Simulation summary

Compound & Symmetry & Case & Theory & Remark & Result \\
\hline
MnFe3Co & Imm2 & (110) surface, 7.9 Å film & PBEsol & doubtful & average nearest-neighbour interatomic distance 2.373 Å; distance between the top and bottom atomic planes of the slab 5.934 Å; smallest interatomic separation 2.333 Å \\
Ta2NbWC3 & R3m & (11-20) surface, 4.6 Å film & r2SCAN & - & average nearest-neighbour interatomic distance 2.061 Å; distance between the top and bottom atomic planes of the slab 3.199 Å; smallest interatomic separation 2.008 Å \\
InSn3 & - & (0001) film, about 11 Å thick, with Ga for the outermost In & PBEsol & - & average nearest-neighbour interatomic distance 3.183 Å; height difference Δz between the highest and lowest atoms 8.193 Å; distance from a substituent to the closest unsubstituted atom of the slab 3.133 Å \\
Al3As3InSb(11-20) & R3m, rhombohedral & 10.4 Å thin film & HSE06 & - & average nearest-neighbour interatomic distance 2.491 Å; distance between the top and bottom atomic planes of the slab 9.276 Å; smallest interatomic separation 2.409 Å \\
As4Cd2GeSn(100) & I-4, tetragonal & 6.0 Å thin film & r2SCAN & - & average nearest-neighbour interatomic distance 2.528 Å; distance between the top and bottom atomic planes of the slab 5.750 Å; smallest interatomic separation 2.436 Å \\
In3Mg2Pd2(110) & C2/m, monoclinic & 7.8 Å thin film & r2SCAN & - & average nearest-neighbour interatomic distance 2.684 Å; distance between the top and bottom atomic planes of the slab 6.263 Å; smallest interatomic separation 2.595 Å \\
Ni4Ru(001) & Immm, orthorhombic & 18.6 Å thin film & r2SCAN & - & average nearest-neighbour interatomic distance 2.435 Å; distance between the top and bottom atomic planes of the slab 17.23 Å; smallest interatomic separation 2.391 Å \\
BaSc2As2 & I4/mmm & (100) surface, 6.6 Å film & PBEsol & - & average nearest-neighbour interatomic distance 2.786 Å; distance between the top and bottom atomic planes of the slab 4.593 Å; smallest interatomic separation 2.584 Å \\
RhNiAl2 & Fm-3m & (110) surface, 4.1 Å film & r2SCAN & - & average nearest-neighbour interatomic distance 2.484 Å; distance between the top and bottom atomic planes of the slab 2.129 Å; smallest interatomic separation 2.472 Å \\
TaSn2S6 & C2/m & sheet, 1 layer & r²SCAN+D3(BJ) & - & average nearest-neighbour interatomic distance 2.501 Å; height difference Δz between the highest and lowest atoms 3.002 Å; lattice constant a 3.553 Å; b lattice parameter 19.32 Å \\
Br5CsRb4(110) & I4/mmm, tetragonal & 10.4 Å thin film & HSE06 & - & average nearest-neighbour interatomic distance 3.469 Å; distance between the top and bottom atomic planes of the slab 7.335 Å; smallest interatomic separation 3.433 Å \\
Fe2Si2U(100) & I4/mmm, tetragonal & 3.9 Å thin film & PBEsol & - & average nearest-neighbour interatomic distance 2.143 Å; distance between the top and bottom atomic planes of the slab 3.091 Å; smallest interatomic separation 2.064 Å \\
Fe4Hf5Pd(101) & P4/mmm, tetragonal & 9.1 Å thin film & r2SCAN & - & average nearest-neighbour interatomic distance 2.578 Å; distance between the top and bottom atomic planes of the slab 8.098 Å; smallest interatomic separation 2.442 Å \\
AuGaZr4(101) & P4/mcc, tetragonal & 6.3 Å thin film & r2SCAN & - & average nearest-neighbour interatomic distance 2.802 Å; distance between the top and bottom atomic planes of the slab 4.649 Å; smallest interatomic separation 2.716 Å \\
SSe4Sn5(100) & C2/m, monoclinic & 12.1 Å thin film & r2SCAN & - & average nearest-neighbour interatomic distance 2.734 Å; distance between the top and bottom atomic planes of the slab 11.82 Å; smallest interatomic separation 2.624 Å \\
NiRuY2(110) & P4/mmm, tetragonal & 7.1 Å thin film & PBEsol & - & average nearest-neighbour interatomic distance 2.815 Å; distance between the top and bottom atomic planes of the slab 4.845 Å; smallest interatomic separation 2.737 Å \\
In8Mg & - & thin film exposing the (001) face, roughly 10 Å in thickness, outermost In sites occupied by Al & PBEsol & - & average nearest-neighbour interatomic distance 2.984 Å; height difference Δz between the highest and lowest atoms 7.465 Å; distance from a substituent to the closest unsubstituted atom of the slab 3.053 Å \\
GaHf6P2(10-10) & P-62m, hexagonal & 12.3 Å thin film & r2SCAN & - & average nearest-neighbour interatomic distance 2.691 Å; distance between the top and bottom atomic planes of the slab 10.82 Å; smallest interatomic separation 2.618 Å \\
Al4AsP2Sb(11-20) & P3m1, trigonal & 8.0 Å thin film & HSE06 & - & average nearest-neighbour interatomic distance 2.393 Å; distance between the top and bottom atomic planes of the slab 7.244 Å; smallest interatomic separation 2.293 Å \\
Ba2Li3N4Ta(001) & C2/c, monoclinic & 14.4 Å thin film & HSE06 & - & average nearest-neighbour interatomic distance 2.105 Å; distance between the top and bottom atomic planes of the slab 13.16 Å; smallest interatomic separation 1.853 Å \\
CuSbTe & Pnma & (110) surface, 8.2 Å film & PBEsol & - & average nearest-neighbour interatomic distance 2.516 Å; distance between the top and bottom atomic planes of the slab 7.009 Å; smallest interatomic separation 2.454 Å \\
Ag5Al & - & thin film exposing the (10-10) face, ~9 Å thick ({11-20} of the parent hexagonal lattice), outermost Ag replaced by Li & PBEsol & - & average nearest-neighbour interatomic distance 2.682 Å; height difference Δz between the highest and lowest atoms 7.124 Å; distance from a substituent to the closest unsubstituted atom of the slab 2.635 Å \\
AuLaS2(001) & Pmma, orthorhombic & 11.5 Å thin film & HSE06 & - & average nearest-neighbour interatomic distance 2.553 Å; distance between the top and bottom atomic planes of the slab 9.932 Å; smallest interatomic separation 2.343 Å \\
Hf5Zn(110) & P4/mmm, tetragonal & 6.7 Å thin film & r2SCAN & - & average nearest-neighbour interatomic distance 2.893 Å; distance between the top and bottom atomic planes of the slab 4.773 Å; smallest interatomic separation 2.763 Å \\
AgIn4Mg5(110) & P4/mmm, tetragonal & 4.6 Å thin film & r2SCAN & - & average nearest-neighbour interatomic distance 2.996 Å; distance between the top and bottom atomic planes of the slab 2.550 Å; smallest interatomic separation 2.793 Å \\
F6NaRb2Ru(110) & Fm-3m, cubic & 6.0 Å thin film & r2SCAN & - & average nearest-neighbour interatomic distance 2.171 Å; distance between the top and bottom atomic planes of the slab 5.388 Å; smallest interatomic separation 1.936 Å \\
LaAs2 & P21/c & (001) surface, 15.2 Å film & HSE06 & - & average nearest-neighbour interatomic distance 2.666 Å; distance between the top and bottom atomic planes of the slab 13.50 Å; smallest interatomic separation 2.471 Å \\
BeCsF3(100) & P212121, orthorhombic & 9.6 Å thin film & PBEsol & - & average nearest-neighbour interatomic distance 1.798 Å; distance between the top and bottom atomic planes of the slab 7.460 Å; smallest interatomic separation 1.460 Å \\
B2C3Tb2(100) & Cmmm, orthorhombic & 6.6 Å thin film & PBEsol & - & average nearest-neighbour interatomic distance 1.719 Å; distance between the top and bottom atomic planes of the slab 5.307 Å; smallest interatomic separation 1.326 Å \\
Ti3InAl2 & P4/mmm & (110) surface, 4.0 Å film & r2SCAN & - & average nearest-neighbour interatomic distance 2.760 Å; distance between the top and bottom atomic planes of the slab 2.405 Å; smallest interatomic separation 2.717 Å \\
B2Ir2Y(010) & Fddd, orthorhombic & 6.9 Å thin film & r2SCAN & - & average nearest-neighbour interatomic distance 2.201 Å; distance between the top and bottom atomic planes of the slab 5.641 Å; smallest interatomic separation 1.963 Å \\
Ga5RhZr3(10-10) & P-62m, hexagonal & 5.7 Å thin film & r2SCAN & - & average nearest-neighbour interatomic distance 2.610 Å; distance between the top and bottom atomic planes of the slab 4.428 Å; smallest interatomic separation 2.572 Å \\